Simulation summary

We ran rev-vdW-DF2 on the reaction tmm* + O* → CH2C(CH)CH2* + OH* on Ru(0001) (tmm: trimethylenemethane) and found that its C-H bond length in the transition state (breaking bond) is 1.50 Å, its H–O distance in the transition state, forming bond is 1.24 Å, its absolute value of the transition-state imaginary frequency, frozen slab is 1521 cm⁻¹, its net Bader charge on the adsorbate in the activated complex is -1.20 e and its zero-point energy correction to the forward activation energy is -0.20 eV.